Calculated properties

- TeSe5 (C2): G₀W₀@r2SCAN (with r2SCAN's spin-orbit coupling added) smallest direct bandgap in single-shot GW (G₀W₀) with spin–orbit effects 1.38 eV, calculated ΔE$_g$ (direct minus fundamental, SOC-corrected G0W0) 0.05 eV
- cubic ordered Cd$_{0.75}$Zn$_{0.25}$Te (P$\bar{4}$3m): G₀W₀@r2SCAN (with r2SCAN's spin-orbit coupling added) smallest direct bandgap in single-shot GW (G₀W₀) with spin–orbit effects 1.63 eV, calculated ΔE$_g$ (direct minus fundamental, SOC-corrected G0W0) 0.00 eV
- Sr2YNbO6 (P21/c): G₀W₀@r2SCAN (with r2SCAN's spin-orbit coupling added) smallest direct bandgap in single-shot GW (G₀W₀) with spin–orbit effects 5.43 eV, calculated ΔE$_g$ (direct minus fundamental, SOC-corrected G0W0) 0.02 eV
- triclinic calcium gallium nitride (Ca$_3$Ga$_3$N$_5$) (P$\bar{1}$): G₀W₀@r2SCAN (with r2SCAN's spin-orbit coupling added) smallest direct bandgap in single-shot GW (G₀W₀) with spin–orbit effects 3.14 eV, calculated ΔE$_g$ (direct minus fundamental, SOC-corrected G0W0) 0.00 eV
- Rb₂HgSnTe₄ (I-42m): G₀W₀@r2SCAN (with r2SCAN's spin-orbit coupling added) smallest direct bandgap in single-shot GW (G₀W₀) with spin–orbit effects 1.81 eV, calculated ΔE$_g$ (direct minus fundamental, SOC-corrected G0W0) 0.41 eV
- Mg4CdTe5 (P3m1): G₀W₀@r2SCAN (with r2SCAN's spin-orbit coupling added) smallest direct bandgap in single-shot GW (G₀W₀) with spin–orbit effects 2.74 eV, calculated ΔE$_g$ (direct minus fundamental, SOC-corrected G0W0) 0.00 eV
- β-PbO (Pbcm): G₀W₀@r2SCAN (with r2SCAN's spin-orbit coupling added) smallest direct bandgap in single-shot GW (G₀W₀) with spin–orbit effects 3.22 eV, calculated ΔE$_g$ (direct minus fundamental, SOC-corrected G0W0) 0.25 eV
- monoclinic lithium magnesium orthosilicate (Pc): G₀W₀@r2SCAN smallest direct bandgap in single-shot GW (G₀W₀) with spin–orbit effects 8.80 eV, calculated ΔE$_g$ (direct minus fundamental, SOC-corrected G0W0) 0.16 eV
- orthorhombic cesium cadmium telluride (Cs$_2$Cd$_3$Te$_4$) (Ibam): G₀W₀@r2SCAN (with r2SCAN's spin-orbit coupling added) smallest direct bandgap in single-shot GW (G₀W₀) with spin–orbit effects 2.76 eV, calculated ΔE$_g$ (direct minus fundamental, SOC-corrected G0W0) 0.00 eV
- monoclinic ordered Hf$_{0.5}$Zr$_{0.5}$S$_3$ (Pm): G₀W₀@r2SCAN (with r2SCAN's spin-orbit coupling added) smallest direct bandgap in single-shot GW (G₀W₀) with spin–orbit effects 2.34 eV, calculated ΔE$_g$ (direct minus fundamental, SOC-corrected G0W0) 0.09 eV
- rhombohedral thallium magnesium selenide (Tl$_2$MgSe$_2$) (R$\bar{3}$m): G₀W₀@r2SCAN (with r2SCAN's spin-orbit coupling added) smallest direct bandgap in single-shot GW (G₀W₀) with spin–orbit effects 1.86 eV, calculated ΔE$_g$ (direct minus fundamental, SOC-corrected G0W0) 0.92 eV
- chalcopyrite BeSiAs2 (I-42d): G₀W₀@r2SCAN (with r2SCAN's spin-orbit coupling added) smallest direct bandgap in single-shot GW (G₀W₀) with spin–orbit effects 1.86 eV, calculated ΔE$_g$ (direct minus fundamental, SOC-corrected G0W0) 0.05 eV
- cubic zirconium vanadate (Pa$\bar{3}$): G₀W₀@r2SCAN (with r2SCAN's spin-orbit coupling added) smallest direct bandgap in single-shot GW (G₀W₀) with spin–orbit effects 4.68 eV, calculated ΔE$_g$ (direct minus fundamental, SOC-corrected G0W0) 0.03 eV
- cubic sodium molybdate (Fd$\bar{3}$m): G₀W₀@r2SCAN (with r2SCAN's spin-orbit coupling added) smallest direct bandgap in single-shot GW (G₀W₀) with spin–orbit effects 7.50 eV, calculated ΔE$_g$ (direct minus fundamental, SOC-corrected G0W0) 0.01 eV
- tetragonal lithium boron nitride (I4$_1$/amd): G₀W₀@r2SCAN smallest direct bandgap in single-shot GW (G₀W₀) with spin–orbit effects 5.59 eV, calculated ΔE$_g$ (direct minus fundamental, SOC-corrected G0W0) 0.00 eV
- orthorhombic bismuth indium selenide (BiInSe$_3$) (Ama2): G₀W₀@r2SCAN (with r2SCAN's spin-orbit coupling added) smallest direct bandgap in single-shot GW (G₀W₀) with spin–orbit effects 1.84 eV, calculated ΔE$_g$ (direct minus fundamental, SOC-corrected G0W0) 0.24 eV